DFT results

LDA predicts that Cs3RbPd2TeSe3 in P1 (remark: doubtful: it includes the strain energy of another functional's geometry) has an enthalpy of mixing ΔH_mix from the C2 end members Cs₃RbPd₂Te₄ and Cs₃RbPd₂Se₄ of 8.264 meV/atom.